Relaxed structures from a DFT study of Nb on Pt's site at the 1/2⟨110⟩ 60° dislocation in Pt (Fm-3m)

They can include metastable forms and reference structures, such as a clean host or a free molecule. Learned potentials proposed many of the starting structures, and made any amorphous part.

The defect in the dipole's cell (NbPt629), relaxed in PBEsol with the first 429 atoms held:
630
Lattice="42.2779 0 -0.6929 1.1936 27.1104 0.6847 0 0 8.3149" pbc="T T T"
Pt 40.86 10.074 -0.264
Pt 42.398 12.442 -0.335
Pt 39.259 14.587 -0.259
Pt 14.929 1.365 -0.198
Pt 25.012 7.633 -0.173
Pt 39.349 7.726 -0.17
Pt 36.134 9.88 -0.16
Pt 37.696 12.225 -0.211
Pt 41.211 3.319 -0.053
Pt 37.839 5.403 -0.083
Pt 29.799 7.508 -0.136
Pt 34.577 7.553 -0.115
Pt 31.403 9.778 -0.118
Pt 26.667 9.852 -0.117
Pt 28.278 12.093 -0.078
Pt 32.986 12.081 -0.124
Pt 39.685 1.034 0.012
Pt 23.578 12.271 -0.046
Pt 20.491 14.74 0.061
Pt 6.497 8.136 0.16
Pt 19.104 19.406 0.208
Pt 3.283 10.302 0.276
Pt 1.832 7.935 0.397
Pt 19.376 26.111 0.375
Pt 3.902 3.552 0.641
Pt 0.425 5.613 0.55
Pt 2.385 1.282 0.67
Pt 5.384 5.79 0.67
Pt 7.409 1.505 0.841
Pt 42.799 23.824 0.782
Pt 41.306 21.53 0.872
Pt 17.409 1.259 1.143
Pt 40.049 12.33 1.115
Pt 41.607 14.702 1.062
Pt 12.444 1.446 1.191
Pt 19.124 3.394 1.151
Pt 9.064 3.68 1.159
Pt 20.866 5.542 1.173
Pt 15.929 5.752 1.247
Pt 27.405 7.556 1.227
Pt 22.625 7.728 1.214
Pt 41.734 7.829 1.162
Pt 38.498 9.97 1.181
Pt 35.341 12.139 1.224
Pt 36.91 14.479 1.191
Pt 14.135 3.605 1.255
Pt 35.419 5.313 1.308
Pt 40.266 5.507 1.277
Pt 10.762 5.854 1.346
Pt 32.19 7.507 1.269
Pt 36.963 7.631 1.253
Pt 17.899 7.949 1.26
Pt 13.284 8.148 1.343
Pt 29.034 9.793 1.27
Pt 33.769 9.811 1.255
Pt 24.306 9.941 1.27
Pt 19.616 10.17 1.302
Pt 30.632 12.061 1.289
Pt 25.925 12.167 1.324
Pt 42.171 1.156 1.377
Pt 38.747 3.204 1.353
Pt 8.763 8.133 1.436
Pt 14.958 10.408 1.369
Pt 21.236 12.392 1.36
Pt 16.558 12.638 1.411
Pt 22.828 14.614 1.423
Pt 2.049 26.11 1.411
Pt 7.009 26.345 1.436
Pt 10.299 10.499 1.458
Pt 11.866 12.784 1.473
Pt 18.149 14.861 1.467
Pt 13.451 15.044 1.499
Pt 8.742 15.061 1.545
Pt 19.773 17.083 1.526
Pt 15.062 17.283 1.539
Pt 10.327 17.362 1.539
Pt 7.154 19.589 1.536
Pt 3.893 21.74 1.505
Pt 8.726 21.892 1.52
Pt 5.439 24.047 1.453
Pt 5.625 10.413 1.583
Pt 7.17 12.741 1.56
Pt 4.032 14.919 1.631
Pt 5.595 17.263 1.58
Pt 2.381 19.417 1.591
Pt 16.719 19.502 1.596
Pt 11.931 19.631 1.558
Pt 13.566 21.857 1.617
Pt 10.327 24.161 1.561
Pt 4.186 8.041 1.68
Pt 0.937 10.184 1.742
Pt 2.468 12.557 1.679
Pt 0.869 17.07 1.684
Pt 18.426 21.693 1.653
Pt 15.229 24.049 1.711
Pt 11.971 26.372 1.709
Pt 16.908 26.219 1.792
Pt 2.878 5.714 1.933
Pt 1.406 3.435 2.005
Pt 4.893 1.414 2.082
Pt 41.839 25.987 2.124
Pt 6.46 3.672 2.175
Pt 42.273 19.314 2.337
Pt 42.398 12.442 2.437
Pt 40.791 16.959 2.449
Pt 9.943 1.492 2.474
Pt 40.859 10.074 2.507
Pt 39.259 14.587 2.513
Pt 14.929 1.365 2.573
Pt 16.637 3.508 2.587
Pt 18.411 5.65 2.59
Pt 8.079 5.824 2.644
Pt 29.799 7.508 2.636
Pt 25.012 7.633 2.599
Pt 39.349 7.726 2.602
Pt 20.252 7.835 2.617
Pt 36.134 9.88 2.612
Pt 32.986 12.081 2.648
Pt 37.696 12.225 2.561
Pt 41.211 3.319 2.719
Pt 11.615 3.668 2.662
Pt 37.839 5.403 2.688
Pt 13.394 5.828 2.683
Pt 34.577 7.553 2.657
Pt 15.576 8.061 2.684
Pt 31.403 9.778 2.654
Pt 26.667 9.852 2.654
Pt 21.955 10.049 2.667
Pt 17.285 10.295 2.717
Pt 28.278 12.093 2.694
Pt 23.578 12.271 2.726
Pt 39.685 1.034 2.783
Pt 11.017 8.177 2.773
Pt 12.629 10.482 2.798
Pt 18.898 12.518 2.77
Pt 14.214 12.732 2.826
Pt 20.491 14.74 2.833
Pt 2.986 23.939 2.84
Pt 4.534 26.236 2.789
Pt 6.497 8.136 2.932
Pt 7.97 10.47 2.898
Pt 9.519 12.784 2.899
Pt 15.803 14.967 2.87
Pt 11.096 15.078 2.904
Pt 17.423 17.193 2.923
Pt 7.96 17.331 2.938
Pt 12.695 17.344 2.923
Pt 4.767 19.512 2.939
Pt 9.541 19.634 2.925
Pt 1.466 21.637 2.916
Pt 6.312 21.83 2.886
Pt 11.142 21.902 2.95
Pt 7.883 24.131 2.87
Pt 9.486 26.403 2.935
Pt 3.283 10.302 3.048
Pt 4.817 12.664 3.001
Pt 6.387 15.004 2.968
Pt 3.231 17.173 3.01
Pt 19.104 19.406 2.98
Pt 14.325 19.58 2.967
Pt 15.994 21.783 3.035
Pt 12.779 24.121 3.044
Pt 1.679 14.814 3.077
Pt 17.681 23.958 3.103
Pt 19.376 26.111 3.147
Pt 1.832 7.935 3.169
Pt 14.443 26.308 3.173
Pt 0.425 5.613 3.322
Pt 2.385 1.282 3.441
Pt 3.902 3.552 3.412
Pt 5.385 5.79 3.442
Pt 7.409 1.505 3.613
Pt 41.306 21.53 3.643
Pt 42.799 23.824 3.553
Pt 41.607 14.702 3.833
Pt 17.409 1.259 3.915
Pt 19.124 3.394 3.923
Pt 9.064 3.68 3.931
Pt 20.866 5.543 3.944
Pt 41.734 7.829 3.933
Pt 40.049 12.33 3.886
Pt 12.444 1.446 3.963
Pt 14.135 3.605 4.027
Pt 40.266 5.507 4.048
Pt 15.929 5.752 4.018
Pt 32.19 7.507 4.04
Pt 27.405 7.556 3.998
Pt 36.963 7.631 4.025
Pt 22.625 7.728 3.986
Pt 17.9 7.949 4.032
Pt 29.034 9.793 4.042
Pt 33.769 9.811 4.026
Pt 24.306 9.941 4.042
Pt 38.498 9.97 3.953
Pt 35.341 12.139 3.996
Pt 36.91 14.479 3.962
Pt 42.171 1.156 4.149
Pt 38.747 3.204 4.125
Pt 35.419 5.313 4.079
Pt 10.763 5.854 4.118
Pt 13.284 8.148 4.114
Pt 19.616 10.17 4.074
Pt 14.958 10.408 4.14
Pt 30.632 12.061 4.061
Pt 25.925 12.167 4.095
Pt 21.236 12.392 4.132
Pt 8.763 8.133 4.208
Pt 10.299 10.499 4.23
Pt 16.558 12.638 4.183
Pt 11.866 12.784 4.245
Pt 22.828 14.614 4.195
Pt 18.149 14.861 4.239
Pt 5.439 24.047 4.225
Pt 2.049 26.11 4.182
Pt 7.009 26.345 4.208
Pt 7.17 12.741 4.331
Pt 13.451 15.044 4.271
Pt 8.742 15.061 4.316
Pt 19.773 17.083 4.298
Pt 15.062 17.283 4.311
Pt 10.327 17.362 4.311
Pt 7.153 19.589 4.308
Pt 11.931 19.631 4.33
Pt 3.893 21.74 4.277
Pt 8.726 21.892 4.292
Pt 10.327 24.161 4.332
Pt 5.625 10.413 4.355
Pt 2.468 12.557 4.45
Pt 4.032 14.919 4.403
Pt 5.595 17.263 4.352
Pt 2.381 19.417 4.362
Pt 16.719 19.502 4.367
Pt 18.426 21.693 4.425
Pt 13.566 21.857 4.389
Pt 4.186 8.041 4.452
Pt 0.937 10.184 4.514
Pt 0.869 17.07 4.456
Pt 15.229 24.049 4.482
Pt 11.971 26.372 4.48
Pt 16.908 26.219 4.564
Pt 2.878 5.714 4.705
Pt 1.406 3.435 4.777
Pt 4.894 1.414 4.854
Pt 6.46 3.672 4.947
Pt 41.839 25.987 4.895
Pt 42.273 19.314 5.109
Pt 9.943 1.492 5.246
Pt 42.398 12.442 5.208
Pt 40.791 16.959 5.22
Pt 14.929 1.365 5.345
Pt 40.859 10.074 5.279
Pt 37.696 12.225 5.332
Pt 39.259 14.587 5.284
Pt 16.638 3.508 5.359
Pt 11.615 3.668 5.433
Pt 18.412 5.65 5.362
Pt 8.079 5.824 5.416
Pt 29.799 7.508 5.408
Pt 25.012 7.633 5.37
Pt 34.577 7.553 5.428
Pt 39.349 7.726 5.373
Pt 20.252 7.835 5.389
Pt 31.403 9.778 5.425
Pt 26.667 9.852 5.426
Pt 36.134 9.88 5.384
Pt 21.955 10.049 5.439
Pt 32.986 12.081 5.419
Pt 41.211 3.319 5.491
Pt 37.839 5.403 5.46
Pt 13.394 5.828 5.455
Pt 15.576 8.061 5.456
Pt 11.017 8.177 5.545
Pt 17.285 10.295 5.489
Pt 28.278 12.093 5.466
Pt 23.578 12.271 5.498
Pt 18.898 12.518 5.542
Pt 39.685 1.034 5.555
Pt 12.629 10.482 5.569
Pt 14.214 12.732 5.597
Pt 20.491 14.74 5.604
Pt 15.803 14.967 5.641
Pt 2.986 23.939 5.612
Pt 7.883 24.131 5.642
Pt 4.534 26.236 5.56
Pt 6.497 8.136 5.703
Pt 7.97 10.47 5.67
Pt 9.519 12.784 5.67
Pt 6.387 15.004 5.739
Pt 11.096 15.078 5.675
Pt 17.423 17.193 5.695
Pt 7.96 17.331 5.71
Pt 12.695 17.344 5.695
Pt 4.767 19.512 5.711
Pt 9.541 19.634 5.697
Pt 14.325 19.58 5.739
Pt 1.465 21.637 5.688
Pt 6.312 21.83 5.658
Pt 11.142 21.902 5.722
Pt 9.486 26.403 5.706
Pt 3.283 10.302 5.819
Pt 4.817 12.664 5.772
Pt 1.679 14.814 5.848
Pt 3.231 17.173 5.782
Pt 19.104 19.406 5.751
Pt 15.994 21.783 5.807
Pt 12.779 24.121 5.815
Pt 1.832 7.935 5.94
Pt 17.68 23.958 5.875
Pt 19.376 26.111 5.919
Pt 14.443 26.308 5.944
Pt 0.425 5.613 6.093
Pt 2.385 1.282 6.213
Pt 3.902 3.552 6.184
Pt 5.385 5.79 6.213
Pt 42.799 23.824 6.325
Pt 7.409 1.505 6.384
Pt 41.306 21.53 6.415
Pt 41.607 14.702 6.605
Pt 17.409 1.259 6.687
Pt 12.444 1.446 6.735
Pt 19.124 3.394 6.695
Pt 9.064 3.68 6.702
Pt 20.866 5.543 6.716
Pt 41.734 7.829 6.705
Pt 38.498 9.97 6.725
Pt 40.049 12.33 6.658
Pt 36.91 14.479 6.734
Pt 14.135 3.605 6.798
Pt 40.266 5.507 6.82
Pt 15.929 5.752 6.79
Pt 32.19 7.507 6.812
Pt 27.405 7.556 6.77
Pt 36.963 7.631 6.797
Pt 22.625 7.728 6.758
Pt 17.9 7.949 6.803
Pt 29.034 9.793 6.814
Pt 33.769 9.811 6.798
Pt 24.306 9.941 6.814
Pt 19.616 10.17 6.846
Pt 30.632 12.061 6.832
Pt 35.341 12.139 6.768
Pt 42.171 1.156 6.921
Pt 38.747 3.204 6.897
Pt 35.419 5.313 6.851
Pt 10.762 5.854 6.889
Pt 13.284 8.148 6.886
Pt 14.958 10.408 6.912
Pt 25.925 12.167 6.867
Pt 21.236 12.392 6.904
Pt 8.763 8.133 6.98
Pt 10.299 10.499 7.002
Pt 16.558 12.638 6.954
Pt 11.866 12.784 7.017
Pt 22.828 14.614 6.966
Pt 18.149 14.861 7.011
Pt 13.451 15.044 7.042
Pt 3.893 21.74 7.048
Pt 5.439 24.047 6.996
Pt 2.049 26.11 6.954
Pt 7.009 26.345 6.979
Pt 5.625 10.413 7.126
Pt 7.17 12.741 7.103
Pt 8.742 15.061 7.088
Pt 19.773 17.083 7.07
Pt 5.595 17.263 7.123
Pt 15.062 17.283 7.083
Pt 10.327 17.362 7.083
Pt 2.381 19.417 7.134
Pt 16.719 19.502 7.139
Pt 7.153 19.589 7.08
Pt 11.931 19.631 7.101
Pt 8.726 21.892 7.063
Pt 10.327 24.161 7.104
Pt 4.186 8.041 7.224
Pt 2.468 12.557 7.222
Pt 4.032 14.919 7.174
Pt 0.869 17.07 7.227
Pt 18.426 21.693 7.196
Pt 13.566 21.857 7.16
Pt 0.937 10.184 7.286
Pt 15.229 24.049 7.254
Pt 16.908 26.219 7.336
Pt 11.971 26.372 7.252
Pt 1.406 3.435 7.549
Pt 2.878 5.714 7.477
Pt 4.893 1.414 7.625
Pt 6.46 3.672 7.718
Pt 41.839 25.987 7.667
Pt 42.273 19.314 7.88
Pt 9.943 1.492 8.018
Pt 40.791 16.959 7.992
Pt 16.637 3.508 8.131
Pt 18.411 5.65 8.134
Pt 11.615 3.668 8.205
Pt 8.079 5.824 8.187
Pt 13.393 5.828 8.227
Pt 20.252 7.835 8.16
Pt 15.576 8.061 8.227
Pt 21.955 10.049 8.211
Pt 11.017 8.177 8.317
Pt 17.285 10.295 8.261
Pt 12.629 10.482 8.341
Pt 18.898 12.518 8.314
Pt 4.533 26.236 8.332
Pt 7.97 10.47 8.442
Pt 14.214 12.732 8.369
Pt 9.519 12.784 8.442
Pt 15.803 14.967 8.413
Pt 11.096 15.078 8.447
Pt 6.312 21.83 8.429
Pt 2.986 23.939 8.384
Pt 7.883 24.131 8.414
Pt 4.817 12.664 8.544
Pt 6.387 15.004 8.511
Pt 17.423 17.193 8.467
Pt 7.96 17.331 8.482
Pt 12.695 17.344 8.467
Pt 4.767 19.512 8.483
Pt 9.541 19.634 8.468
Pt 14.325 19.58 8.511
Pt 1.465 21.637 8.46
Pt 11.142 21.902 8.493
Pt 9.485 26.403 8.478
Pt 1.679 14.814 8.62
Pt 3.231 17.173 8.554
Pt 15.994 21.783 8.578
Pt 17.68 23.958 8.647
Pt 12.779 24.121 8.587
Pt 14.443 26.308 8.716
Pt 24.833 0.91 -0.358
Pt 29.759 0.773 -0.293
Pt 19.889 1.138 -0.295
Pt 26.501 3.088 -0.283
Pt 28.163 5.282 -0.195
Pt 23.303 5.441 -0.229
Pt 31.405 2.986 -0.143
Pt 33.005 5.253 -0.098
Pt 29.862 14.348 -0.052
Pt 34.56 14.402 -0.139
Pt 34.721 0.799 -0.023
Pt 36.298 3.096 -0.031
Pt 25.167 14.496 0.011
Pt 31.429 16.631 -0.036
Pt 32.957 19.002 -0.01
Pt 26.762 16.725 0.057
Pt 22.109 16.964 0.121
Pt 28.433 18.971 0.086
Pt 31.053 21.27 0.108
Pt 23.826 19.19 0.167
Pt 25.828 21.392 0.184
Pt 20.871 21.593 0.249
Pt 27.655 23.516 0.173
Pt 29.31 25.674 0.236
Pt 32.633 23.471 0.251
Pt 22.619 23.74 0.27
Pt 24.337 25.869 0.283
Pt 34.294 25.644 0.55
Pt 36.333 21.362 0.719
Pt 39.345 25.861 0.748
Pt 37.823 23.595 0.762
Pt 27.285 0.841 1.04
Pt 39.896 19.209 1.02
Pt 22.364 1.015 1.05
Pt 28.946 3.024 1.15
Pt 24.049 3.173 1.096
Pt 38.444 16.843 1.144
Pt 32.244 0.747 1.248
Pt 30.588 5.239 1.242
Pt 25.732 5.356 1.16
Pt 33.85 3.013 1.319
Pt 32.212 14.353 1.294
Pt 33.759 16.675 1.295
Pt 35.227 19.017 1.262
Pt 37.199 0.906 1.402
Pt 27.51 14.398 1.368
Pt 29.094 16.635 1.399
Pt 30.69 18.935 1.436
Pt 24.437 16.842 1.479
Pt 26.145 19.076 1.516
Pt 28.357 21.283 1.532
Pt 30.128 23.447 1.525
Pt 21.475 19.301 1.579
Pt 33.655 21.33 1.556
Pt 23.323 21.488 1.608
Pt 25.098 23.624 1.616
Pt 26.826 25.757 1.631
Pt 20.135 23.853 1.693
Pt 31.779 25.661 1.717
Pt 21.849 25.992 1.713
Pt 35.267 23.487 1.987
Pt 36.837 25.731 2.096
Pt 38.851 21.429 2.246
Pt 40.327 23.709 2.183
Pt 24.83 0.908 2.412
Pt 29.752 0.78 2.479
Pt 19.887 1.138 2.477
Pt 26.488 3.11 2.489
Pt 21.594 3.277 2.5
Pt 23.303 5.44 2.544
Pt 37.541 19.104 2.509
Pt 31.403 2.985 2.628
Pt 28.164 5.286 2.578
Pt 34.559 14.405 2.632
Pt 36.102 16.736 2.61
Pt 34.725 0.799 2.748
Pt 36.295 3.096 2.739
Pt 33.005 5.25 2.672
Pt 29.862 14.343 2.721
Pt 31.431 16.625 2.735
Pt 25.166 14.497 2.783
Pt 26.762 16.722 2.829
Pt 32.954 19.014 2.757
Pt 22.11 16.964 2.893
Pt 28.429 18.964 2.862
Pt 23.826 19.19 2.939
Pt 30.981 21.276 2.89
Pt 25.809 21.385 2.956
Pt 20.862 21.59 3.023
Pt 27.618 23.517 2.958
Pt 32.656 23.472 3.031
Pt 22.592 23.739 3.043
Pt 29.299 25.686 3.019
Pt 24.332 25.865 3.054
Pt 34.322 25.644 3.328
Pt 36.344 21.363 3.489
Pt 37.846 23.597 3.532
Pt 39.353 25.865 3.52
Pt 27.282 0.847 3.796
Pt 22.363 1.015 3.82
Pt 39.896 19.209 3.792
Pt 28.948 3.026 3.919
Pt 24.049 3.173 3.869
Pt 25.733 5.356 3.937
Pt 38.444 16.843 3.916
Pt 32.252 0.75 4.019
Pt 30.589 5.24 4.014
Pt 35.227 19.019 4.031
Pt 33.853 3.014 4.091
Pt 27.51 14.398 4.14
Pt 32.212 14.354 4.066
Pt 33.759 16.678 4.066
Pt 37.199 0.906 4.174
Pt 29.094 16.636 4.171
Pt 30.694 18.936 4.195
Pt 24.437 16.842 4.251
Pt 26.145 19.076 4.292
Pt 28.368 21.288 4.293
Pt 33.664 21.337 4.326
Pt 21.476 19.301 4.351
Pt 23.326 21.49 4.379
Pt 30.132 23.47 4.375
Pt 25.1 23.625 4.381
Pt 26.829 25.754 4.412
Pt 20.137 23.854 4.47
Pt 31.795 25.671 4.475
Pt 21.85 25.991 4.487
Pt 35.289 23.484 4.759
Pt 36.839 25.732 4.868
Pt 38.849 21.431 5.02
Pt 40.328 23.708 4.958
Pt 29.763 0.782 5.249
Pt 24.833 0.91 5.181
Pt 19.889 1.138 5.249
Pt 26.502 3.088 5.263
Pt 21.595 3.277 5.272
Pt 28.163 5.282 5.349
Pt 23.303 5.441 5.316
Pt 37.541 19.104 5.28
Pt 31.409 2.988 5.4
Pt 33.005 5.254 5.443
Pt 34.56 14.404 5.403
Pt 36.102 16.735 5.38
Pt 34.723 0.8 5.521
Pt 36.299 3.097 5.51
Pt 29.862 14.348 5.493
Pt 31.43 16.632 5.507
Pt 32.958 19.01 5.524
Pt 25.167 14.497 5.554
Pt 26.763 16.725 5.601
Pt 28.434 18.972 5.635
Pt 22.109 16.965 5.664
Pt 23.826 19.19 5.711
Pt 31.018 21.279 5.662
Pt 25.838 21.396 5.724
Pt 27.676 23.519 5.742
Pt 20.873 21.595 5.796
Pt 32.617 23.47 5.809
Pt 22.621 23.741 5.816
Pt 29.319 25.68 5.805
Pt 24.338 25.87 5.825
Pt 34.298 25.64 6.097
Pt 36.334 21.359 6.264
Pt 37.826 23.594 6.309
Pt 39.345 25.861 6.293
Pt 27.296 0.822 6.576
Pt 22.366 1.016 6.592
Pt 24.053 3.173 6.64
Pt 39.895 19.209 6.564
Pt 28.952 3.021 6.692
Pt 25.735 5.352 6.705
Pt 38.444 16.843 6.687
Pt 32.258 0.761 6.793
Pt 30.589 5.24 6.786
Pt 32.212 14.355 6.837
Pt 33.759 16.673 6.837
Pt 35.228 19.01 6.803
Pt 37.196 0.905 6.946
Pt 33.863 3.026 6.863
Pt 27.511 14.401 6.912
Pt 29.096 16.643 6.942
Pt 24.436 16.839 7.022
Pt 30.703 18.943 6.97
Pt 26.142 19.076 7.061
Pt 21.477 19.303 7.122
Pt 28.404 21.295 7.072
Pt 33.66 21.315 7.089
Pt 23.343 21.492 7.15
Nb 30.117 23.416 7.123
Pt 25.131 23.628 7.153
Pt 20.144 23.854 7.239
Pt 31.749 25.644 7.245
Pt 26.82 25.766 7.178
Pt 21.854 25.992 7.258
Pt 35.247 23.482 7.528
Pt 36.823 25.729 7.639
Pt 40.323 23.707 7.728
Pt 38.846 21.431 7.791
Pt 21.595 3.277 8.043
Pt 37.54 19.104 8.053
Pt 36.102 16.733 8.153
